First-principles data

Formula	Space group	Case	Theory	Remark	Result
4H-SiC	P63mc	interstitial N, 4H polytype, charge -1, C1 symmetry, local vibrational mode: the 2nd highest of 2	DFT-r2SCAN	may lie within the host's longitudinal optical band	harm. freq. 988 cm⁻¹; harmonic frequency ω with nitrogen-15 substituted for the defect's nitrogen-14 atom 981 cm⁻¹; ω_harm (one ¹²C → ¹³C, 1.44 Å from defect N) 975 cm⁻¹
(110)-oriented silicon with hydrogen surface termination outside the reaction site	-	band of the Si-H stretch of SiH bonded to three Si (3 modes per cell) at the reacting site after the step SiH2Cl2(g) → SiHCl2* + H* (at two bonded surface atoms (bare Si and bare Si)), 1.3 nm² cell	rev-vdW-DF2	the product may have lower forms	intensity-weighted band center in the harmonic approximation 2086 cm⁻¹
Ge(100)-(2×1), with one H on each dimer atom	-	band of the rock of CH3 bonded to C (mixed with the rock of CH3 bonded to N; the highest in wavenumber of 4 such; 3 modes per cell) at the reacting site after the step Ge-H* + Hf(NEtMe)4 → Ge-Hf(NEtMe)3* + HNEtMe, 1.3 nm² cell	DFT-PBEsol	the product may have lower forms	intensity-weighted band center in the harmonic approximation 1050 cm⁻¹
amorphous SiO2 with 4.1 OH per nm²	-	band of the Si-O stretch of O bonded to Hf and Si (one mode per cell) at the reacting site after the step O-H* + Hf(NEtMe)4 → O-Hf(NEtMe)3* + HNEtMe, 1.5 nm² cell	r2SCAN+rVV10	such values missed their lab check in r2SCAN+rVV10; one small patch, and a learned potential made the glass; the product may have lower forms	harm. freq. 1073 cm⁻¹
monoclinic HfO2	-	N in an interstitial position paired with a substitutional Si impurity at the Hf site, charge +2, C1 symmetry, local vibrational mode: the 4th highest of 4, mainly a stretch of O-Si	DFT-r2SCAN	its lab check passed, but had no case like this; may lie within the host's longitudinal optical band	harm. freq. 829 cm⁻¹
hydroxylated α-Al2O3(0001) surface with 15.3 bridging OH groups per nm²	-	band of the bend of OH bonded to two Al (the 3rd highest in wavenumber of 3 such; one mode per cell) at the reacting site before the step O-H* + SiMe3(NMe2) → O-SiMe3* + HNMe2, 1.4 nm² cell	DFT-PBEsol	such values missed their lab check in r2SCAN+rVV10; less sure, as it couples to atoms that were held	harm. freq. 736 cm⁻¹
β-phase Si3N4 (0001) surface with areal densities of 6.0 NH2/nm² and 6.0 NH/nm²	-	band of the antisymmetric N-H stretch of weakly hydrogen-bonded NH2 bonded to Si (2 modes per cell) at the reacting site after the step N-MoF5* + N2H4 → N-MoF4(NHNH2)* + HF (earlier: MoF6 binds at N-H and loses F as HF; one surface proton had also moved), 1.5 nm² cell	DFT-PBEsol	such values missed their lab check in r2SCAN+rVV10; the product may have lower forms	intensity-weighted band center in the harmonic approximation 3512 cm⁻¹